DFT results

| crystal | space group | method | lattice constant a [Å] |
|---|---|---|---|
| Mo15Co | Pm-3m | r2SCAN meta-GGA | 6.272 |